Simulation summary

gas-phase reaction of Pt(PF3)3 with CH3CH2I giving the oxidative-addition product Pt(C2H5)I(PF3)3
functional: ωB97X-D3(BJ)
Hirshfeld charge on the Pt in the first reactant: -0.03 e
C-I distance (reacting bond in the second reactant): 2.13 Å
C-I Mayer bond order (reacting bond in the second reactant): 1.03
Hirshfeld charge on the C at the reaction site in the second reactant: -0.08 e